First-principles data

Co2RhSi (P42/mnm) was studied in r2SCAN meta-GGA, where its magnetization M equals 0.00 μ_B/atom.